* Rb2ScPu3O12 [C2/m]: r2SCAN+U avg. Bader charge (Rb) 0.93 e, avg. Bader charge (Sc) 2.15 e, avg. Bader charge (Pu) 2.74 e, avg. Bader charge (O) -1.02 e
* TeSe2 [P21]: r2SCAN+rVV10 calculated minimum direct band gap 1.23 eV, calculated band gap including spin-orbit coupling 0.85 eV
* AsIrPd [P4/nmm]: hybrid DFT (HSE06) calculated E_gap 0.0 eV
* Au4CaGa2Sn [R-3m]: DFT (r2SCAN) lightness in the CIE L*a*b* color space 89, colour parameter a* 2, b* value -2, CIELAB chroma C* 3